Simulation summary

GGA-PBEsol gives the Zn(Sn) defect (site 3 of 3) in Sn₄AlAg₃Ca₂ (space group C222) (sublattice concentration 1/12) a density of states N(E) averaged over approximately EF ± 0.4 eV of 0.272 states/eV per atom.
vdW-DF2 predicts that Ag₃Br₂Cl₂ (space group P1̄) has a bulk modulus K of 24 GPa.